PtSbTe (space group Pmn2_1) / DFT (r2SCAN) / mass density 9.805 g/cc / avg. NN distance rNN 2.699 Å / unit-cell parameter a 4.179 Å / unit cell dimension b 5.477 Å / unit-cell edge length c 6.577 Å / ⟨dNN⟩ (Pt site, 6-fold coordination) 2.729 Å
SnRhTa (space group F-43m), +4.5% biaxial strain in (001), no Poisson relaxation / PET-MAD-S 1.6 (machine-learned potential) / E_strain 84.96 meV per atom / average in-plane stress (tensile positive) 14.24 GPa